1. CuAgIn2Se4 (I-4): r²SCAN volume 26 Å³/atom
2. K2CuF2Br2 (C2/m): r²SCAN (remark: doubtful) mean electron effective mass 3.70 m_e